Computed values

| formula | symmetry | case | method | number of surviving Ga vacancies | number of surviving N vacancies | final count of defect atoms (interstitials + shifted atoms + antisites) | number of atoms that replaced another atom of the same element | distance between the initial and final positions of the primary knock-on atom (PKA) [Å] |
|---|---|---|---|---|---|---|---|---|
| GaN | P63mc | gallium recoil atom, wurtzite, coordinated by 4 N, 192-atom supercell at 0 K, recoil direction about 3° from [11-20] and 33° from the direction to a bonded neighbor, impact parameter 0.2 Å with the Ga atom 3.2 Å ahead, single trajectory at a recoil energy of 74 eV | r2SCAN molecular dynamics | 0.00 | 1 | 2 | 0.00 | 0.0 |